Within a collision-limit estimate on PBE0-D3(BJ), the gas-phase reaction GeF4(NHMe2) → GeF4 + HNMe2 (remark: not checked against measurements) is found to have a common logarithm of an upper bound on the high-pressure-limit rate constant in s⁻¹ at 200 °C of 8.4, a common logarithm of an upper bound on the high-pressure-limit rate constant in s⁻¹ at 300 °C of 10.1 and a common logarithm of an upper bound on the high-pressure-limit rate constant in s⁻¹ at 400 °C of 11.3.
Within a collision-limit estimate on PBE0-D3(BJ), the gas-phase reaction Ge(allyl)Cl3 → GeCl3 + allyl (remark: not checked against measurements) is found to have a common logarithm of an upper bound on the high-pressure-limit rate constant in s⁻¹ at 200 °C of -8.5, a common logarithm of an upper bound on the high-pressure-limit rate constant in s⁻¹ at 300 °C of -3.7 and a common logarithm of an upper bound on the high-pressure-limit rate constant in s⁻¹ at 400 °C of -0.3.
Within a collision-limit estimate on ωB97M-V//PBE0-D3(BJ), the gas-phase reaction Zn(SiCl3)Cl → ZnCl + SiCl3 (remark: not checked against measurements) is found to have a common logarithm of an upper bound on the high-pressure-limit rate constant in s⁻¹ at 200 °C of -14.7, a common logarithm of an upper bound on the high-pressure-limit rate constant in s⁻¹ at 300 °C of -8.9 and a common logarithm of an upper bound on the high-pressure-limit rate constant in s⁻¹ at 400 °C of -4.8.
the gas-phase reaction Sr(Me-amd)2 → Sr(Me-amd) + Me-amd (Me-amd: N,N'-dimethylacetamidinato) was studied in a collision-limit estimate on CCSD(T)//PBE0-D3(BJ) (remark: not checked against measurements; the program warned about an electronic state), where its common logarithm of an upper bound on the high-pressure-limit rate constant in s⁻¹ at 200 °C equals -26.4, its common logarithm of an upper bound on the high-pressure-limit rate constant in s⁻¹ at 300 °C equals -18.3 and its common logarithm of an upper bound on the high-pressure-limit rate constant in s⁻¹ at 400 °C equals -12.6.
Within a collision-limit estimate on CCSD(T)//PBE0-D3(BJ), the gas-phase reaction Ru(Me-amd)2(CO)2 → Ru(Me-amd)(CO)2 + Me-amd (Me-amd: N,N'-dimethylacetamidinato) (remark: not checked against measurements; the program warned about an electronic state) is found to have a common logarithm of an upper bound on the high-pressure-limit rate constant in s⁻¹ at 200 °C of -15.4, a common logarithm of an upper bound on the high-pressure-limit rate constant in s⁻¹ at 300 °C of -8.9 and a common logarithm of an upper bound on the high-pressure-limit rate constant in s⁻¹ at 400 °C of -4.3.
the gas-phase reaction MnI2 → MnI + I was studied in a collision-limit estimate on ωB97M(2)//PBE0-D3(BJ) (remark: not checked against measurements), where its common logarithm of an upper bound on the high-pressure-limit rate constant in s⁻¹ at 200 °C equals -17.9, its common logarithm of an upper bound on the high-pressure-limit rate constant in s⁻¹ at 300 °C equals -11.9 and its common logarithm of an upper bound on the high-pressure-limit rate constant in s⁻¹ at 400 °C equals -7.6.
Within a collision-limit estimate on r²SCAN-D4//PBE0-D3(BJ), the gas-phase reaction BCl2(Me-amd) → BCl(Me-amd) + Cl (Me-amd: N,N'-dimethylacetamidinato) (remark: not checked against measurements) is found to have a common logarithm of an upper bound on the high-pressure-limit rate constant in s⁻¹ at 200 °C of -29.4, a common logarithm of an upper bound on the high-pressure-limit rate constant in s⁻¹ at 300 °C of -21.2 and a common logarithm of an upper bound on the high-pressure-limit rate constant in s⁻¹ at 400 °C of -15.5.
the gas-phase reaction GeCl3(OtBu) → GeCl2(OtBu) + Cl was studied in a collision-limit estimate on r²SCAN-D4//PBE0-D3(BJ) (remark: not checked against measurements), where its common logarithm of an upper bound on the high-pressure-limit rate constant in s⁻¹ at 200 °C equals -23.0, its common logarithm of an upper bound on the high-pressure-limit rate constant in s⁻¹ at 300 °C equals -16.0 and its common logarithm of an upper bound on the high-pressure-limit rate constant in s⁻¹ at 400 °C equals -11.1.
the gas-phase reaction SnCl3(NCO) → SnCl3 + NCO was studied in a collision-limit estimate on ωB97M(2)//PBE0-D3(BJ) (remark: not checked against measurements), where its common logarithm of an upper bound on the high-pressure-limit rate constant in s⁻¹ at 200 °C equals -20.7, its common logarithm of an upper bound on the high-pressure-limit rate constant in s⁻¹ at 300 °C equals -13.9 and its common logarithm of an upper bound on the high-pressure-limit rate constant in s⁻¹ at 400 °C equals -9.2.
the gas-phase reaction VO(OMe)3 → VO(OMe)2 + OMe was studied in a collision-limit estimate on CCSD(T)//PBE0-D3(BJ) (remark: not checked against measurements), where its common logarithm of an upper bound on the high-pressure-limit rate constant in s⁻¹ at 200 °C equals -21.2, its common logarithm of an upper bound on the high-pressure-limit rate constant in s⁻¹ at 300 °C equals -14.1 and its common logarithm of an upper bound on the high-pressure-limit rate constant in s⁻¹ at 400 °C equals -9.1.
Within a collision-limit estimate on ωB97M-V//PBE0-D3(BJ), the gas-phase reaction Hf(NMe2)3(OH) → Hf(NMe2)3 + OH (remark: not checked against measurements) is found to have a common logarithm of an upper bound on the high-pressure-limit rate constant in s⁻¹ at 200 °C of -44.7, a common logarithm of an upper bound on the high-pressure-limit rate constant in s⁻¹ at 300 °C of -34.0 and a common logarithm of an upper bound on the high-pressure-limit rate constant in s⁻¹ at 400 °C of -26.4.
the gas-phase reaction MnCp2 → MnCp + Cp was studied in a collision-limit estimate on ωB97M(2)//PBE0-D3(BJ) (remark: not checked against measurements; a ground state's spin is unsure), where its common logarithm of an upper bound on the high-pressure-limit rate constant in s⁻¹ at 200 °C equals -14.4, its common logarithm of an upper bound on the high-pressure-limit rate constant in s⁻¹ at 300 °C equals -8.7 and its common logarithm of an upper bound on the high-pressure-limit rate constant in s⁻¹ at 400 °C equals -4.7.